PBEsol ΔSCF on r2SCAN geometries run on hexagonal La2O3 [#164], N-Zr pair (N_O–Zr_La), charge 0, on the O site with 4 La at 2.37 to 2.45 Å, atom: N with 1 Zr at 1.97 Å and 3 La at 2.39 Å, part of the defect (remark: such values missed their lab check) finished: N 1s core-level shift with respect to N_O in the -1 charge state = 0.78 eV
r2SCAN ΔSCF on r2SCAN+rVV10 geometries run on hydroxylated (001) surface of anatase TiO2 with 4.7 terminal OH groups per nm², Ti atom (in C9H24N3Ti; bonded to 3 N, and to O of the surface) of the adsorbed product of the step O-H* + Ti(NEtMe)4 → O-Ti(NEtMe)3* + HNEtMe, surface coverage 0.78 nm⁻² (remark: its lab check passed, but had no case like this; the real surface's full reconstruction is left out; the product may have lower forms; less sure for a transition metal in a compound) finished: Ti 2p3/2 CLS relative to the substrate component = -2.61 eV, initial-state part of BE(Ti 2p3/2) − BE(substrate Ti 2p3/2) = -2.79 eV, Ti 2p3/2 XPS shift due to final-state effects, measured from the substrate's own peak = 0.18 eV
r²SCAN run on Ti at the coincidence interface of Cu(111) with W(110), substituting on the most compressed Cu site, one solute atom per 1.11 nm², matched at 10:8 surface cells, rotated by 5.3°, W strained by -0.3% and -2.3% (remark: not checked against measurements; an idealized interface, with no sites tried inside the W) finished: ΔE_seg (bulk Cu substitutional reference, negative = exothermic segregation) = -0.06 eV
HSE run on interstitial C near the interface of SiO2 on 4H-SiC(1-100), 6.2 Å into the 4H-SiC from interface 2, bonded to 1 C + 2 Si at charge +2, bonded to 4 Si at charge -2 (remark: one site in one model; this method missed its lab check) finished: thermodynamic transition level ε(+1/0) relative to the valence band maximum of amorphous SiO2 = 4.01 eV, trap level (+1/0) below E_C of a-SiO2 = 3.46 eV